* carbon grain-boundary diffusion along the CSL Σ5 (310)[001] symmetric tilt boundary in face-centred cubic copper: RPBE (remark: the same calculation in r2SCAN missed its lab check) energy of the segregated solute minus that at its most stable site in bulk Cu -0.72 eV